| formula | space group | case | functional | remark | result | measured |
|---|---|---|---|---|---|---|
| BeLiP | P4/nmm | - | DFT-PBE | - | theoretical largest energy gap near the Fermi level 1.166 eV; theoretical gap between the highest occupied and lowest unoccupied levels 1.166 eV | - |
| NiCo2Si6 | I4/mmm | (100) surface, 5.7 Å thick film | DFT-PBE | - | theoretical VBM–CBM gap 0.00 eV | - |
| AlGaInP3 | Imm2 | (010) surface, 8.0 Å thick film | HSE06@PBE | - | CBM depth below vacuum 3.83 eV | - |
| Zn5Pd5YLa | P3m1 | Ga replacing Zn (Ga_Zn) (site 3 of 3), substitution level 1/15 | PET-MAD-S 1.6 (machine-learned potential) | - | substitutional energy -0.18 eV | - |
| GaAl4As3Sb2 | R3m | - | PET-OMat-S (machine-learned potential) | - | formation energy from the elements -0.30 eV atom⁻¹ | - |
| ordered PbZr0.5Ti0.5O3 | Amm2 | (010) surface, 8.0 Å thick film | DFT-r2SCAN | doubtful: it includes the strain energy of another functional's geometry | surface energy σ 0.80 J/m² | - |
| BiSbSeTe2 | Pm | - | rev-vdW-DF2 | - | V/N 32.0 Å3/atom | - |
| WPdO4 | Cmmm | - | rev-vdW-DF2 | - | V/N 12.7 Å3/atom | - |
| hexagonal Li3P | P63/mmc | Sn substituting for P, under +2% of biaxial strain in the (0001) plane, 1 in 18 | DFT (LDA) | - | theoretical largest energy gap near the Fermi level 0.388 eV; theoretical gap between the highest occupied and lowest unoccupied levels 0.000 eV | - |
| NaCl-type BaTe | - | (110) surface, 5.0 Å thick film | PBE+D3 | - | surface energy σ 0.54 J/m² | - |
| Pb2SnS3 | Immm | (001) surface, 12.4 Å thick film | DFT-PBEsol | - | mean NN distance 2.723 Å; slab thickness d between the centres of the outermost atoms 10.44 Å; min. internuclear distance 2.676 Å | - |
| ordered Ta0.25Nb0.75N | C2 | - | DFT-PBEsol | - | unit-cell parameter a 6.426 Å; unit-cell edge length b 5.076 Å; lattice parameter c 5.862 Å | - |
| Zr4Se4Te3S | - | sheet | DFT-PBEsol | - | mean NN distance 2.677 Å; separation of the outermost nuclei along the surface normal 3.440 Å; unit-cell parameter a 7.552 Å; average nearest-neighbor distance around Zr (CN = 6) 2.739 Å | - |
| MoTaN2 | P63/mmc | - | DFT-PBE | - | formation energy from the elements -0.77 eV atom⁻¹ | - |
| PbSiCTe | R3m | sheet, 1 layer | HSE06@PBE | doubtful | E_vac − E_VBM 4.75 eV | - |
| hcp Y | P63/mmc | (10-10) surface, 9.3 Å thick film | DFT-r2SCAN | doubtful: it includes the strain energy of another functional's geometry | surface energy σ 1.06 J/m² | - |
| In | I4/mmm | (100) surface, 5.0 Å film | WC | doubtful: it includes the strain energy of another functional's geometry | surface energy σ 0.55 J/m² | In (I4/mmm): mean surface energy 0.63 J/m² (generally measured just below melting point) |
| WNi | - | thin film exposing the (110) face, ca. 9 Å thick, outermost tungsten exchanged for manganese | DFT-r2SCAN | - | electron work function 4.34 eV | - |
| SnGeO2 | P4/nmm | - | DFT (LDA) | - | theoretical largest energy gap near the Fermi level 0.864 eV; theoretical gap between the highest occupied and lowest unoccupied levels 0.864 eV | - |
| SnPb2Se2Te | I4/mmm | (110) surface, 6.1 Å thick film | DFT (LDA) | - | mean NN distance 2.798 Å; slab thickness d between the centres of the outermost atoms 3.275 Å; min. internuclear distance 2.757 Å | - |
| ordered Al0.5Ga0.5As0.75Sb0.25 | Pmm2 | - | PET-MAD-S 1.6 (machine-learned potential) | - | V/N 24.4 Å3/atom | - |
| Nb4Ta2AsP5 | Cm | neutral antisite As on the P sublattice (As_P) (site 2 of 5), 36-atom simulation cell, with respect to the elemental phases | DFT-PBEsol | - | energy of formation 0.85 eV | - |
| MoSeTe | P-3m1 | - | RPBE | - | effective mass of electrons 0.55 m₀ | - |
| ordered Mg0.5Zn0.5GeO3 | R3 | neutral Zn self-interstitial (Zn_i), 40-site supercell | HSE06@PBE | - | theoretical largest energy gap near the Fermi level 2.961 eV; theoretical gap between the highest occupied and lowest unoccupied levels 1.912 eV | - |